TaNbRu [Fmm2] | r²SCAN | bulk modulus: 238 GPa
ZrTa₂ [No. 194] | EAM (force field) | bulk modulus: 142 GPa
AgAlSe₂O₈ [No. 12] | PBEsol | bulk modulus: 45 GPa
ZrAuZn₂ [No. 225] | PBEsol | bulk modulus: 136 GPa
ordered Sr₀.₅Ca₀.₅ZnO₂ [No. 31] | rigid-ion Morse (force field) | bulk modulus: 90 GPa
BaAg4As2 [P42/mnm] | PBEsol | bulk modulus: 79 GPa
Sr2Mn4Si3Ge [Amm2] | PBEsol | bulk modulus: 81 GPa
Gd₂ZrO₅ [No. 63] | rigid-ion Morse (force field) | bulk modulus: 118 GPa